We ran r2SCAN ΔSCF on r2SCAN+rVV10 geometries on a surface Al atom (bonded to 3 N, and to B of the adsorbate; level with the adsorbate-free surface's top heavy atom) beside reacted B2H6 (rearranged) on bare AlN(10-10) (coverage 1.08 per nm²) (remark: its lab check passed, but had no case like this; its calibration, in a metal, may not carry over; other products may be lower) and found that its Al 2p3/2 binding energy (referenced to the vacuum level of the adsorbate-free surface, calibrated to one measured line) is 78.95 eV.

We ran PBEsol ΔSCF on r2SCAN+rVV10 geometries on a surface Al atom (bonded to 6 O; 1.6 Å below the adsorbate-free surface's top heavy atom) beside reacted HF (split into F (on Al) and H (on O)) on hydroxyl-covered α-Al2O3(1-102) bearing 4.1 bridging and 4.1 terminal OH per nm² (adsorbate coverage of 0.82 per nm²) (remark: its lab check passed, but had no case like this; its calibration, in a metal, may not carry over; other products may be lower) and found that its Al 2p3/2 binding energy (referenced to the vacuum level of the adsorbate-free surface, calibrated to one measured line) is 78.92 eV.

When a surface Al atom (bonded to 7 Al, and to O of the adsorbate; 0.3 Å above the adsorbate-free surface's top heavy atom) beside intact adsorbed RuO4 on bare Al(111) (coverage 0.91 per nm²) is calculated with PBEsol ΔSCF on r2SCAN+rVV10 geometries (remark: its lab check passed, but had no case like this; at best metastable, as a reacted form is lower), the Al 2p3/2 core-level binding energy relative to EF (calibrated against one experimental peak) is 72.77 eV and the aluminum 2p3/2 core-electron binding energy shift (ΔCEBE) from the same level in the substrate is 0.13 eV.